amorphous As2Se3 network, one CO molecule, at one cell's lowest site, centred 2.88 Å from the nearest atom of the undisturbed glass, closest contact O to Se 3.19 Å by r2SCAN on r2SCAN+rVV10 geometries (remark: not checked against measurements; a learned potential made the glass) => E_sol (vs. free gas, < 0 if bound) 0.10 eV
GaAs(110), with one OH on each top Ga and one H on each top As, etch step *Ga + *AsH + HF(g) + NH3(g) → *Ga-F + *AsH-H + NH3(g) (HF splitting its H-F bond over Ga and AsH, with NH3 as the proton's relay), 1.35 nm² cell by r2SCAN+rVV10 (remark: not checked against measurements; a better way to the gas may need less; other bonds change too; the surface is metastable, as it has a lower form) => ΔE_des of the gaseous product 0.78 eV
α-Al2O3 (R-3c), silver-on-aluminum substitution, charge -1, spin 1/2, about C1 symmetry by r2SCAN on HSE06 geometries => total silver spin population 0.49 electrons, total aluminum spin population 0.00 electrons, total oxygen spin population 0.51 electrons
Ni(CH2CHCH2)2(ad) → Ni(CH2CHCH2)(CH2CHCH)(ad) + H(ad) on Al/Ni-terminated NiAl(110) precovered with CH2CHCH2 at 2.1 × 10¹⁴ cm⁻², 0.94 nm² cell by r2SCAN+rVV10//rev-vdW-DF2 (remark: the same calculation in rev-vdW-DF2 missed its lab check on clean surfaces' barriers; any barrier to entering the layer is left out) => Ea,app (from the gas-phase reactant) -0.10 eV
cubic hafnium carbide (HfC) (Fm-3m), vacancy-mediated migration of gold, on Hf's site, paired with a vacancy of Hf, rich limits set by the pure elements or spontaneous vacancies, ignoring other compounds by RPBE on r2SCAN geometries (remark: the same calculation in r2SCAN missed its lab check; an upper bound; a lower path may be missing; diffusion in real samples may be far faster) => activation energy of diffusion with equilibrium vacancies, Hf-rich 8.85 eV, activation energy of diffusion with equilibrium vacancies, C-rich 7.73 eV
non-crystalline In-Zn oxide of metal composition In:Zn = 1:2, In atom (neighbours O at 2.09, 2.11, 2.12 and 2.22 Å; nearest metal Zn at 2.99 Å; 1.99 Å from the defect) with the most spin in its sphere at an O vacancy with one H 2.0 Å away (charge 0; as H on metal; the missing O was bonded to 2 In and 2 Zn; the metals nearest to the vacant site are Zn at 1.9 Å, In at 2.0 Å, In at 2.2 Å, Zn at 3.0 Å and Zn at 3.3 Å) by LAK on r2SCAN geometries (remark: a learned potential made the glass; it may ionize in a larger cell; this form is never the stable one in HSE06) => atomic s spin population ρs in the PAW sphere 0.050 electrons, l = 1 projected spin population in the atom's PAW augmentation sphere 0.064 electrons, net spin of d character in the atom's projector augmented-wave sphere 0.010 electrons
a Si dangling bond (backed by three Si) near the interface of HfSiO4 on Si(001), 0.6 Å into the Si from interface 1, the upper (001) face of Si against HfSiO4, total charge 0, reaction: Si-H + H2O → Si-OH + H2 by RPBE (remark: one path at one site in one model; not checked against measurements) => initial-state energy EIS referenced to the isolated neutral passivated dangling bond and H2O(g) -0.18 eV, energy at the top of the reaction barrier, taking the isolated uncharged passivated site plus H2O in vacuum as zero 1.66 eV, ΔE of the final state (reference: passivated site alone at q = 0 and free H2O) 0.37 eV
tetragonal molybdenum nitride (Mo2N) (I4_1/amd), bismuth-on-nitrogen substitution by RPBE on r2SCAN geometries (remark: not checked against measurements; the host's order may not be its lowest; the perfect host can distort, which makes this less sure) => Bi impurity formation energy, referenced to bulk Bi and N2 9.54 eV
reaction AlH2(dmap)* → AlH(dmap)* + H* on Al/Cu-terminated η2-CuAl(001) (axes b < c < a), dmap: 1-dimethylamino-2-propoxide by rev-vdW-DF2 => Al-H separation at the saddle point for the dissociating bond 2.87 Å, ν_imag of the transition state (magnitude, slab frozen) 194 cm-1, ZPE correction to Ea,fwd -0.07 eV
orthorhombic Si2N2O (Cmc2_1), aluminum-on-silicon substitution paired with an oxygen-on-nitrogen antisite, charge -1, spin 1/2, about C1 symmetry, nucleus: Al with 2 O at 1.71 to 1.74 Å and 2 N at 1.83 to 1.84 Å, part of the defect, 3.65 Å from the atom with the most spin by HSE06 (remark: this charge is never the stable one) => site spin magnetisation (Voronoi-cell integration) 0.000 electrons
amorphous 1:2:1 indium-gallium-zinc oxide, O atom (bonded to 1 In and 2 Ga; 2.81 Å from the defect) at an O vacancy (charge 0; the missing O was bonded to 2 Ga and 1 Zn; nearest metals Zn at 1.6 Å, Ga at 1.7 Å, Ga at 2.3 Å, Ga at 2.8 Å and Zn at 3.7 Å) by r²SCAN (remark: such values missed their lab check; a learned potential made the glass) => ¹⁷O quadrupolar coupling constant C_Q 6.27 MHz, η (EFG) 0.14
perovskite SrTiO3 with 2 Sr replaced by Pb in a supercell of 8 formula units, one quasi-random cell, stress-free, space group Pm by r2SCAN+rVV10 (remark: not checked against measurements) => O contribution to the valence band maximum 0.98, fractional contribution of titanium to the conduction band edge 0.94
germanium (space group Fd-3m) substitutionally doped with sulfur to 3.4×10²⁰ atoms/cm³ (0.781 atomic percent), periodic array of neutral dopants, at the undoped r2SCAN lattice, no spin-orbit coupling, conduction band edge taken at L by LAK on r2SCAN geometries (remark: not checked against measurements; its carriers are neither clearly free nor bound) => host-core-aligned shift of the valence band maximum (VBM) with doping -0.052 eV, VBM spectral weight 97 %, S contribution to the valence band maximum 0.7 %, EC(doped) − EC(undoped) with the host cores aligned 0.000 eV, Bloch spectral weight of the CB edge 89 %, S contribution to the conduction band minimum 0.8 %
3/4-ML Cl-covered GaN(0001) (ML = one Cl per top Ga), top Ga atom (originally bonded to 3 N and 2 Cl) carrying 1 acnac (the surface has 1 Cl fewer; acnac = 4-iminopent-2-en-2-olate), 1.05 nm² cell by r2SCAN+rVV10 (remark: the polar slab has an unscreened field) => Bader partial charge on the gallium atom 1.78 e, summed ligand Bader charge -0.55 e, outward movement of the Ga atom -0.05 Å, shortest bond length between the Ga atom and the surface 1.94 Å, number of unbroken bonds between the Ga atom and the surface 3
clean AlN(10-10) surface with an adsorbed Ti_4 cluster, lowest form found, unreacted with the surface by r2SCAN+rVV10 (remark: this method missed its lab check; the intact adatom is only metastable; the flat form isn't level) => Eb/n relative to isolated adatoms (positive = attractive) 0.40 eV, dissociation energy for loss of one atom as an isolated adatom 0.72 eV
oxygen vacancy with an added sulfur atom near the interface of amorphous SiO2 deposited on monolayer MoS2, 1.8 Å into the amorphous SiO2 from interface 1 by r2SCAN+rVV10 (remark: one site in one model; not checked against measurements) => S binding energy at fixed charge state q = 0 (free-atom reference, positive = bound) 5.72 eV, binding energy (positive if bound) relative to a free S atom, Fermi level at mid-gap of monolayer MoS2 5.72 eV, binding energy of S relative to the free atom (positive = bound), Fermi energy at the conduction band edge of monolayer MoS2 5.72 eV
rutile SnO2 (P42/mnm), Ga on Sn's site, charge +1, no free-carrier scattering, averaged over directions by HSE06 (partly with r2SCAN force constants) + T-matrix and Boltzmann transport (remark: the same calculation in r2SCAN missed its lab check on dopants that give free carriers; the defect's scattering is probably a little low) => phononic thermal conductivity at 300 K with 1 × 10¹⁷ defects per cubic centimeter 47.7 W/(m·K), κL at 300 K with 1 × 10¹⁸ defects/cm³ 47.4 W/(m·K), lattice thermal conductivity κl (300 K, 1e19 defects/cm³) 44.8 W/(m·K), lattice thermal conductivity κL (300 K, 1e20 defects/cm³) 31.9 W/(m·K), 300 K lattice thermal conductivity at a defect density of 1E21 cm-3 13.7 W/(m·K)
Pt(MeCp)Me3 adsorbed on chlorinated rutile TiO2(110), with 2.6 terminal Cl and 2.6 bridging Cl per nm², coverage 0.87 per nm², intact by ωB97M-V//r2SCAN+rVV10 (remark: not checked against measurements; depends on the slab's thickness) => E_slab+ads − E_slab − E_ads,free -1.06 eV
C (Fd-3m), Mg on C's site next to N on C's site, in its lowest form at each charge by HSE06 => thermodynamic transition level ε(0/-1) relative to the valence band maximum at a hydrostatic volumetric strain of -1.5% 2.147 eV, thermodynamic transition level ε(0/-1) relative to the valence band maximum at a hydrostatic volumetric strain of +1.5% 2.130 eV, defect level (0/-1) above Ev with -2% biaxial strain in the (001) plane, in the energetically preferred orientation 2.091 eV, defect level (0/-1) above Ev with +2% biaxial strain in the (001) plane, in the energetically preferred orientation 1.934 eV, thermodynamic transition level (0/-1) relative to the valence band maximum, uniaxial stress along [110] giving -1% strain, energetically preferred orientation 2.143 eV, thermodynamic transition level (0/-1) relative to the valence band maximum, uniaxial stress along [110] giving +1% strain, energetically preferred orientation 2.096 eV
F at an interstitial site in amorphous In-Zn oxide (In:Zn = 2:1 at. ratio), at a site where it rests at charge -1 as a fluoride ion, with F bonded to Zn at 1.91 Å, Zn at 2.22 Å, In at 2.37 Å, Fermi level at the conduction band minimum, against ½F2 by HSE06 (remark: a learned potential made the glass; not checked against measurements; one site in one model; includes a lasting rearrangement of the glass) => energy required to form the defect in charge state -1 -2.95 eV
orthorhombic titanium silicide (TiSi) (Pnma), Rh impurity, rich limits set by the pure elements or spontaneous vacancies, ignoring other compounds by r²SCAN (remark: this method missed its lab check; this route is in doubt) => Q (V_Si mechanism, equilibrium, Ti-rich, from the most stable site) 3.13 eV, equilibrium activation energy for diffusion by the Si vacancy mechanism, relative to its most stable site (Si-rich limit) 5.89 eV
aqueous cleavage of the Ge-Ge bond of GeH3-GeH3 (a cluster model of germanium) by NH2O⁻, 3 further explicit waters, etchant at 1 mol/L, direct path with no adduct by r2SCAN-D4/SMD//B3LYP-D4 (remark: this method missed its lab check; ωB97M-V's barriers for Ge and SiGe are far above those from measured etch rates) => Gibbs free energy barrier at 25 °C (largest rise from the reactants or any preceding minimum) 107.3 kJ/mol, log10 k (Eyring, per bond, k in s⁻¹, 25 °C, 1 M etchant) -6.0
β-Si3N4(0001) terminated with 6.0 NH2 and 6.0 NH groups per nm², reaction N-Si(SiCl3)(NH2)2* + NH3 → N-Si(NH2)3* + SiHCl3 (co-reactant's ligand exchange; following N-H* + Si2Cl6 → N-Si(SiCl3)Cl2* + HCl and then N-Si(SiCl3)Cl2* + NH3 → N-Si(SiCl3)Cl(NH2)* + HCl and then N-Si(SiCl3)Cl(NH2)* + NH3 → N-Si(SiCl3)(NH2)2* + HCl; the grafted Si is bonded to one NH of the surface; SiCl3 = trichlorosilyl), 1.50 nm² cell by HSE06-D3(BJ)//r2SCAN+rVV10 with a ωB97M-V cluster correction (remark: r2SCAN+rVV10 missed its lab check on barriers) => energy barrier relative to the adsorbed reactants 0.63 eV, transition state energy ETS referenced to the non-interacting reactants 0.24 eV, Ea,rev (from adsorbed products) 1.28 eV, maximum rise in energy from any state to a later one on the full reaction and desorption profile 0.68 eV
gaseous SiH(vinyl), name: hydrido(vinyl)silicon by G0W0@ωB97X-D3(BJ)//ωB97X-D3(BJ) => IE of occupied level 7, numbered from the top with degenerate levels merged 19.5 eV